{"compound": "InGaZnO₄ in the amorphous phase", "system": "O atom (bonded to 1 In and 2 Ga at 1.88 to 2.20 Å), defect-free quenched configuration #3", "method": "LAK on r²SCAN geometries", "remark": "such values missed their lab check; a learned potential made the glass", "C_Q (e²qQ/h) of ¹⁷O [MHz]": 3.86}